First-principles data

Within DFT (r2SCAN), Li5 O5 Ta1 [C2/m] (remark: without LO-TO splitting) is found to have a highest-frequency Γ mode without LO–TO splitting of 755 cm⁻¹.
Within BLYP, B1 Ga1 N1 P1 [P3m1] (-3.6% (0001) biaxial strain) is found to have a harmonic average of the effective mass of holes over crystal directions of 0.405 m₀, an energy relative to the unstrained structure of 41.40 meV/atom and an avg. in-plane stress (+ = tension) of -15.60 GPa.
Within hybrid DFT (HSE06), Ag2 Hg1 S2 Se2 Si1 [C2] is found to have a formation enthalpy of -0.40 eV/atom.
Ba1 O4 Pb3 [I4mm] (+1.5% uniaxial deformation along [100], cell otherwise fixed) was studied in MN15-L, where its calculated VBM–CBM gap equals 2.18 eV.